Calculated properties

Within r2SCAN, Cd2LiGe (F-43m) (remark: doubtful) is found to have a mean distance to the nearest neighbour of 2.937 Å, a lattice constant a of 6.782 Å and a mean distance from the Cd site to its 8 nearest neighbours of 2.937 Å.

Within PBE, TiSiO<sub>4</sub> (Cmmm, no. 65) (under uniaxial strain of -1.5% in the [100] direction) is found to have a computed smallest direct gap of 1.058 eV.

Within PBEsol, ordered Sr<sub>0.5</sub>Ca<sub>0.5</sub>GaHF<sub>4</sub> (I4/mmm, no. 139) (ε<sub>biax</sub> = -2% in the (100) plane) is found to have a lattice constant c of 6.482 Å, a density of 3.874 g/cm³, a mean distance to the nearest neighbour of 1.903 Å, a shortest distance from F to its first shell of neighbours of 1.917 Å, a longest distance from F to its first shell of neighbours of 1.927 Å and a strain normal to the (100) plane of 1.209 %.

ZnGeN2 (P-6m2) (on the lattice of ZnSiN2) was studied in PBE+D3, where its density of states within about 0.2 eV of the Fermi level equals 0.272 states/eV per atom and its mean Fermi velocity equals 4.315 10⁵ m/s.

Ga<sub>2</sub>NP (Pm, no. 6) (ε<sub>biax</sub> = +1% in the (100) plane) was studied in PBEsol, where its energy relative to the unstrained cell equals 2.264 meV/atom and its mean in-plane stress, positive in tension equals 2.376 GPa.

Within PBEsol, a freestanding sheet of ordered W<sub>0.5</sub>Mo<sub>0.5</sub>S<sub>1.25</sub>Se<sub>0.75</sub> (ε<sub>yy</sub> = +3.6%, other strain components zero, y in-plane and ⊥ shortest lattice vector) (remark: doubtful) is found to have an electron affinity of 3.86 eV.

InAlO<sub>3</sub> (indium aluminum oxide) (R3m, no. 160) (ε<sub>biax</sub> = -3% in the (11-20) plane) was studied in MACE-MPA-0 (machine-learned potential), where its volume equals 10.9 Å³ per atom.

Within PBEsol, ScInO3 (R32) is found to have a computed band gap of 2.84 eV.

Within PET-OMat-S (machine-learned potential), Mn<sub>2</sub>NiAuSb<sub>2</sub> (manganese nickel gold antimonide) (R3m, no. 160) is found to have a bulk modulus of 89 GPa.

NaAgSc<sub>2</sub>S<sub>4</sub> (sodium silver scandium sulfide) (C2/m, no. 12) (pressurized to 1 GPa) was studied in PET-OMat-S (machine-learned potential), where its volume equals 19.7 Å³ per atom.

ordered ZnS<sub>0.75</sub>Se<sub>0.25</sub> (P3m1, no. 156) (under uniaxial strain of +1% in the [0001] direction) was studied in LDA, where its volume equals 19.4 Å³ per atom.

Within PET-OMat-S (machine-learned potential), La2Ru3Pt3B4 (P6/mmm) (-1% biaxial strain in the (10-10) plane) is found to have an energy relative to the unstrained cell of 2.827 meV/atom and a mean in-plane stress, positive in tension of -3.276 GPa.